DFT results

loss of one H atom from adsorbed CH<sub>3</sub>NH to the Ru(0001) surface, leaving CH<sub>2</sub>NH* and H* by harmonic transition-state theory on optB88-vdW//rev-vdW-DF2 (remark: the same calculation in rev-vdW-DF2 missed its lab check on barriers) => log10 of the forward rate constant in s⁻¹ at 200 °C 7.6, log10 of the forward rate constant in s⁻¹ at 300 °C 8.5, log10 of the forward rate constant in s⁻¹ at 400 °C 9.2, common logarithm of the rate constant of the back reaction in s⁻¹ per site, at 300 °C and unit coverages 6.5
reaction MoO(Cp)* → MoO* + (Cp)* on Mo(111) by harmonic transition-state theory on optB88-vdW//rev-vdW-DF2 (remark: the same calculation in rev-vdW-DF2 missed its lab check on barriers) => log10 of the forward rate constant in s⁻¹ at 200 °C 7.7, log10 of the forward rate constant in s⁻¹ at 300 °C 8.7, log10 of the forward rate constant in s⁻¹ at 400 °C 9.4, common logarithm of the rate constant of the back reaction in s⁻¹ per site, at 300 °C and unit coverages 8.0